At the rev-vdW-DF2 level, an ordered monolayer of the phosphonic acid C10H6F17O3P (R-PO(OH)2 → RPO3H* + ½ H2, R = 1H,1H,2H,2H-perfluorodecyl) on Ti(0001) (clean surface) (molecules packed at 2.25 per nm², 1 to a cell) (remark: r2SCAN+rVV10's magnetism here may be an artefact; without spin, though the layer may be magnetic) shows a number of gauche dihedrals in the tail chains of 0 per cell, an average number of bonds to the surface of 6 per molecule and an average length of the bonds between the molecule's oxygen and surface titanium of 2.26 Å.
At the ωB97X-D3(BJ) level, Mo(NH2)2F4 + NH3 → Mo(NH2)3F3 + HF (gas-phase protonolysis) shows a d(H–F) of the new bond in the second product of 0.93 Å and a Mayer bond index for the H-F bond formed in the second product of 0.97.
According to LDA on r2SCAN+rVV10 geometries, a shorted metal-ferroelectric-metal structure of Pca2_1 ZrO2(001) with W(110) as top and bottom electrodes (10-cation-layer film, bcc-W strained to the film lattice, abrupt monodomain model, polarization referenced to the cubic fluorite phase) (remark: the same calculation in r2SCAN+rVV10 missed its lab check; includes any change in the interface's bonding) has an n-type SBH difference between polarization states (away from minus toward the electrode) of -0.26 eV.
According to r2SCAN, interstitial In in amorphous Pd80Si20 (seeded in the largest open-volume sites and relaxed, site-averaged) (remark: not checked against measurements; a learned potential made the glass) has an E_sol vs. bulk In of -0.63 eV and a solution energy at the easiest hop's saddle against bulk In of 0.31 eV.